Simulation summary

r2SCAN run on YRuRhSi2 (space group I-4m2) finished: 3p orbital population per Si atom (occupied states) = 2.8, occupied Si 3p band center relative to the Fermi level = -3.83 eV
r2SCAN run on Sr₂Ag₄ZnAl₃ (space group P4̄m2, #115) finished: 4d orbital population per Ag atom (occupied states) = 9.8, occupied Ag 4d band center relative to the Fermi level = -5.42 eV, 3d orbital population per Zn atom (occupied states) = 10, occupied Zn 3d band center relative to the Fermi level = -7.52 eV, 3p orbital population per Al atom (occupied states) = 2.8, occupied Al 3p band center relative to the Fermi level = -2.23 eV
r2SCAN run on ZrCu₇Ga₅ (space group Imm2, #44) finished: 4d orbital population per Zr atom (occupied states) = 3.2, occupied Zr 4d band center relative to the Fermi level = -2.24 eV, 3d orbital population per Cu atom (occupied states) = 9.7, occupied Cu 3d band center relative to the Fermi level = -3.43 eV, 4s orbital population per Ga atom (occupied states) = 1.2, occupied Ga 4s band center relative to the Fermi level = -6.74 eV
r2SCAN+rVV10 run on C15H30O4 (space group P1) finished: 2p orbital population per C atom (occupied states) = 3.0, occupied C 2p band centre relative to the VBM = -4.09 eV, 1s orbital population per H atom (occupied states) = 0.7, occupied H 1s band centre relative to the VBM = -4.69 eV, 2p orbital population per O atom (occupied states) = 4.8, occupied O 2p band centre relative to the VBM = -3.47 eV
r2SCAN run on Mg₂PdO₄ (space group Imma, #74) finished: 4d orbital population per Pd atom (occupied states) = 7.9, occupied Pd 4d band centre relative to the VBM = -3.98 eV, 2p orbital population per O atom (occupied states) = 5.2, occupied O 2p band centre relative to the VBM = -2.91 eV
r2SCAN run on Hf4VBi2 (space group I4/mcm) finished: 6p orbital population per Bi atom (occupied states) = 3.7, occupied Bi 6p band center relative to the Fermi level = -2.57 eV
r2SCAN run on Er₃NiSi₃ (space group C2/m, #12) finished: 5d orbital population per Er atom (occupied states) = 2.2, occupied Er 5d band center relative to the Fermi level = -2.38 eV, 3d orbital population per Ni atom (occupied states) = 8.9, occupied Ni 3d band center relative to the Fermi level = -2.09 eV, 3p orbital population per Si atom (occupied states) = 3.0, occupied Si 3p band center relative to the Fermi level = -2.93 eV
r2SCAN+rVV10 run on La₃ScSe₄ (space group Cmmm, #65) finished: 5d orbital population per La atom (occupied states) = 2.2, 4f orbital population per La atom (occupied states) = 0.2, occupied La 4f band center relative to the Fermi level = -2.31 eV, 3d orbital population per Sc atom (occupied states) = 1.8, occupied Sc 3d band center relative to the Fermi level = -2.88 eV, 4p orbital population per Se atom (occupied states) = 4.5